DFT results

[HSE06 + SOC] MgS0.5Se0.5/In0.6875Ga0.3125As0.1875P0.8125 heterostructure on GaAs(110) (remark: this method failed a lab check: barrier for electrons): band offset CBM(In0.6875Ga0.3125As0.1875P0.8125) − CBM(MgS0.5Se0.5) = -0.598 eV
[HSE06 + SOC] Si0.8125Ge0.1875/Si0.03125Ge0.96875 on Si0.28125Ge0.71875(001): band offset CBM(Si0.03125Ge0.96875) − CBM(Si0.8125Ge0.1875) = 0.578 eV, band offset VBM(Si0.8125Ge0.1875) − VBM(Si0.03125Ge0.96875) = -0.545 eV, calculated band gap Eg of Si0.8125Ge0.1875 = 0.707 eV, calculated band gap Eg of Si0.03125Ge0.96875 = 0.740 eV
[HSE06 + SOC] Ge/Si0.21875Ge0.71875Sn0.0625 heterostructure on Ge(001): band offset CBM(Si0.21875Ge0.71875Sn0.0625) − CBM(Ge) = 0.0510 eV, band offset VBM(Ge) − VBM(Si0.21875Ge0.71875Sn0.0625) = 0.0874 eV, calculated band gap Eg of Ge = 0.716 eV, calculated band gap Eg of Si0.21875Ge0.71875Sn0.0625 = 0.854 eV
[HSE06 + SOC] In0.0625Ga0.9375As/Al0.4375Ga0.5625As0.75Sb0.25 heterostructure on GaAs(001): band offset CBM(Al0.4375Ga0.5625As0.75Sb0.25) − CBM(In0.0625Ga0.9375As) = 0.408 eV, band offset VBM(In0.0625Ga0.9375As) − VBM(Al0.4375Ga0.5625As0.75Sb0.25) = -0.146 eV, calculated band gap Eg of In0.0625Ga0.9375As = 1.19 eV, calculated band gap Eg of Al0.4375Ga0.5625As0.75Sb0.25 = 1.45 eV
[HSE06 + SOC] Al0.375Ga0.625P/AlP heterostructure on GaP(001): band offset CBM(AlP) − CBM(Al0.375Ga0.625P) = -0.391 eV, band offset VBM(Al0.375Ga0.625P) − VBM(AlP) = 0.380 eV, calculated band gap Eg of Al0.375Ga0.625P = 2.21 eV, calculated band gap Eg of AlP = 2.20 eV
[HSE06 + SOC] In0.75Al0.25As/In0.8125Al0.1875As0.6875P0.3125 heterostructure on In0.75Al0.25As(001): band offset CBM(In0.8125Al0.1875As0.6875P0.3125) − CBM(In0.75Al0.25As) = 0.0557 eV, band offset VBM(In0.75Al0.25As) − VBM(In0.8125Al0.1875As0.6875P0.3125) = 0.0595 eV, calculated band gap Eg of In0.75Al0.25As = 0.851 eV, calculated band gap Eg of In0.8125Al0.1875As0.6875P0.3125 = 0.966 eV
[HSE06 + SOC] GaN/In0.1875Ga0.8125N heterostructure on GaN(10−10): band offset CBM(In0.1875Ga0.8125N) − CBM(GaN) = -0.484 eV, calculated band gap Eg of GaN = 3.22 eV
[HSE06 + SOC] In0.1875Ga0.8125As/In0.1875Al0.25Ga0.5625As on GaAs(001): band offset CBM(In0.1875Al0.25Ga0.5625As) − CBM(In0.1875Ga0.8125As) = 0.257 eV, band offset VBM(In0.1875Ga0.8125As) − VBM(In0.1875Al0.25Ga0.5625As) = 0.137 eV, calculated band gap Eg of In0.1875Ga0.8125As = 1.03 eV, calculated band gap Eg of In0.1875Al0.25Ga0.5625As = 1.43 eV
[HSE06 + SOC] Si0.90625Sn0.09375/Si0.53125Ge0.46875 on Si(001): band offset CBM(Si0.53125Ge0.46875) − CBM(Si0.90625Sn0.09375) = 0.198 eV, band offset VBM(Si0.90625Sn0.09375) − VBM(Si0.53125Ge0.46875) = -0.0914 eV, calculated band gap Eg of Si0.90625Sn0.09375 = 0.693 eV, calculated band gap Eg of Si0.53125Ge0.46875 = 0.799 eV
[a dielectric-dependent hybrid + SOC] KNb0.5Sb0.5O3/KTaO3 heterostructure on CaZrO3(001) (remark: this method failed a lab check: barrier for electrons): band offset CBM(KTaO3) − CBM(KNb0.5Sb0.5O3) = -0.419 eV
[HSE06 + SOC] In0.125Ga0.875As/In0.5625Ga0.4375P heterostructure on GaAs(001): band offset CBM(In0.5625Ga0.4375P) − CBM(In0.125Ga0.875As) = 0.251 eV, band offset VBM(In0.125Ga0.875As) − VBM(In0.5625Ga0.4375P) = 0.495 eV, calculated band gap Eg of In0.125Ga0.875As = 1.09 eV, calculated band gap Eg of In0.5625Ga0.4375P = 1.84 eV
[HSE06 + SOC] Cd0.3125Mg0.6875S/In0.0625Al0.0625Ga0.875As on GaAs(110) (remark: this method failed a lab check: barrier for electrons): band offset CBM(In0.0625Al0.0625Ga0.875As) − CBM(Cd0.3125Mg0.6875S) = -0.102 eV